Calculated properties

With r2SCAN, we obtain for orthorhombic Sc$_4$As$_3$Se in Cmmm a density of states within about 0.2 eV of the Fermi energy of 0.242 states/eV per atom.
Calculations on monoclinic Sr$_6$AsN in C2/m (under uniaxial strain of -3% in the [100] direction) with LDA yield a density of states within about 0.2 eV of the Fermi energy of 0.737 states/eV per atom, a strain energy of 4.299 meV per atom and a uniaxial stress (tension positive) of -1.313 GPa.
With HISS, we obtain for orthorhombic HfSn$_2$ in Cmcm a density of states within about 0.2 eV of the Fermi energy of 0.280 states/eV per atom.
Calculations on tetragonal Ba$_2$PtCuN in P4/mmm with LDA yield a density of states within about 0.2 eV of the Fermi energy of 0.396 states/eV per atom.
With BLYP, we obtain for RuAl3 in Cmcm a density of states within about 0.2 eV of the Fermi energy of 0.428 states/eV per atom.
Calculations on hexagonal SrMgAl$_4$ in P6/mmm (under uniaxial strain of -2% in the [11-20] direction) with vdW-DF-cx yield a density of states within about 0.2 eV of the Fermi energy of 0.479 states/eV per atom.
Calculations on rhombohedral HgGa$_4$P$_4$Te in R3m (under biaxial strain of -3.6% in the (0001) plane, other dimensions fixed) with r²SCAN+rVV10 yield a density of states within about 0.2 eV of the Fermi energy of 0.115 states/eV per atom, a strain energy of 34.91 meV per atom and an average in-plane normal stress (+ tensile, − compressive) of -7.419 GPa.
With r2SCAN, we obtain for Ta2PdAu3 in P4mm a density of states within about 0.2 eV of the Fermi energy of 0.578 states/eV per atom.
Calculations on tetragonal Zr$_2$NiZn in P4/mmm with HSE06 yield a density of states within about 0.2 eV of the Fermi energy of 0.877 states/eV per atom and an avg. Fermi velocity v$_F$ of 3.169 10⁵ m/s.
With LDA, we obtain for cubic Sn$_3$Ge in Fm-3m (remark: doubtful: the k-mesh, or the interpolation on it, may be too coarse) a density of states within about 0.2 eV of the Fermi energy of 0.500 states/eV per atom and an avg. Fermi velocity v$_F$ of 12.82 10⁵ m/s.
With optB88-vdW, we obtain for W3Mo in P4/nmm (remark: doubtful) a density of states within about 0.2 eV of the Fermi energy of 0.484 states/eV per atom.
Calculations on cubic MgZrNi$_2$ in Fm-3m (sheared by +2.25% between the [001] and [110] axes) with HSE06 yield a density of states within about 0.2 eV of the Fermi energy of 0.537 states/eV per atom, an avg. Fermi velocity v$_F$ of 6.173 10⁵ m/s, a strain energy of 1.288 meV per atom and a τ$_{shear}$ of 1.291 GPa.
With HSE06, we obtain for Ti4N3O in Cmmm (on the lattice of Zr4N3O) a density of states within about 0.2 eV of the Fermi energy of 0.330 states/eV per atom.
With r2SCAN, we obtain for SrNiSn2Ge in I4mm a density of states within about 0.2 eV of the Fermi energy of 0.291 states/eV per atom, a direction-averaged ω$_p$ of 3.952 eV, a free-carrier plasma energy in the ab plane of 4.088 eV, a c-axis unscreened plasma energy of 3.664 eV, a direction-averaged ρλ of 22.43 10⁻¹⁶ Ω m² and a ρλ figure of merit for basal-plane transport of 22.22 10⁻¹⁶ Ω m².
With PBEsol, we obtain for tetragonal KNiF$_2$Cl$_2$ in P4/mmm a density of states within about 0.2 eV of the Fermi energy of 0.310 states/eV per atom, a G$_H$ of 30.02 GPa, a polycrystalline Young's modulus (Hill) of 76.12 GPa, a second-order elastic constant C$_{11}$ of 126.0 GPa, a second-order elastic constant C$_{12}$ of 28.52 GPa and a second-order elastic constant C$_{13}$ of 27.02 GPa.
Calculations on NbAgRu in P63/mmc with PBEsol yield a density of states within about 0.2 eV of the Fermi energy of 1.222 states/eV per atom.